{"compound": "Si_3≡Si• defect near the interface of the HfO2/SiO2/Si(001) stack", "system": "0.6 Å into the Si from interface 4, the lower (001) face of Si against SiO2, total charge 0, reaction: Si• + HF → Si-F + H", "method": "RPBE", "remark": "one path at one site in one model; not checked against measurements", "reaction energy referenced to isolated reactants, with the products fully separated [eV]": 0.96}
{"compound": "clean m-HfO2(001)", "system": "C atom (in C2H6N; bonded to 3 H and N; one of 2 alike) of reacted SiH(NMe2)3 (split into C4H13N2Si (on Hf and O) and C2H6N (on Hf)), coverage 0.95 per nm²", "method": "HSE06 ΔSCF on r²SCAN+rVV10 geometries", "remark": "not checked against measurements; the surface is metastable, as it has a lower form; other products may be lower", "EB(C 1s) − EB(C 1s, C bonded to 3 H and N in gas-phase SiH(NMe2)3) [eV]": -0.50}
{"compound": "a free-standing (100) film of 6 cation layers cut from β (C2/m) Ga2O3", "system": "indexed on a 12.2 × 3.0 × 5.8 Å cell, 2×1 cell, bare, doped with 1 Si for Ga and 1 N for O per 35 Å² cell, dopants in the second cation layer", "method": "r²SCAN+rVV10", "remark": "not checked against measurements", "solution energy (taking up α-cristobalite and NH3 and giving off β-Ga2O3 and H2O) [eV per Si]": 1.993, "doping-induced change in the vacuum level difference (dopant-side surface minus opposite surface) [eV]": -0.68}
{"compound": "In-Ga-Zn oxide (amorphous, 5:1:6 metal atomic ratio)", "system": "In atom (bonded to 5 O at 2.05 to 2.31 Å), defect-free, quenched sample 5", "method": "DFT (r2SCAN)", "remark": "such values missed their lab check, which had only other elements; a learned potential made the glass", "¹¹⁵In nuclear quadrupole coupling constant (C_Q) [MHz]": -232, "quadrupolar asymmetry parameter ηQ": 0.57}